PET-OMat-S (machine-learned potential) gives a neutral Pt vacancy defect (site 1 of 2) in NbPt₃ in I4/mmm, no. 139 (36-site supercell, μ_Pt at the Pt-rich limit) a ΔE_f of 1.47 eV.
HSE06 hybrid DFT predicts that a neutral In antisite on the Se site (3-fold site) in InSe₂Y in R3m, no. 160 (pure-element reservoirs, 28-atom supercell) (remark: doubtful: it includes the strain energy of another functional's geometry) has a ΔE_f of 4.01 eV.
DFT (PBEsol) gives a neutral Ga vacancy defect (site 3 of 5) in Ga₅InSb₆ in P3m1, no. 156 (pure-element reservoirs, 48-atom supercell) (remark: doubtful) a ΔE_f of 1.87 eV.
mBEEF gives a neutral Mg antisite on the Rh site in AuMg₂Rh in P4/mmm, no. 123 (pure-element reservoirs, 32-atom supercell) (remark: doubtful: it includes the strain energy of another functional's geometry) a ΔE_f of 1.25 eV.
HSE06 hybrid DFT gives a neutral Ga vacancy defect in AgGa₂Sc₈ in C2/m, no. 12 (pure-element reservoirs, 33-atom supercell) (remark: doubtful: it includes the strain energy of another functional's geometry) a ΔE_f of 1.36 eV.
DFT (PBEsol) gives a neutral La vacancy defect (12-fold site) in La₂Pd₅Si₂ in P4/mmm, no. 123 (pure-element reservoirs, 36-atom supercell) a ΔE_f of 4.18 eV.
N12 gives a neutral Pd vacancy defect (site 3 of 5) in Pd₁₂Sn₃W in P4/mmm, no. 123 (pure-element reservoirs, 32-atom supercell) (remark: doubtful: it includes the strain energy of another functional's geometry) a ΔE_f of 1.69 eV.
DFT-LDA gives a neutral In vacancy defect (next to 1 N) in In₆NPSb₄ in Pmm2, no. 25 (pure-element reservoirs, 24-atom supercell) (remark: doubtful: it includes the strain energy of another functional's geometry) a ΔE_f of 2.99 eV.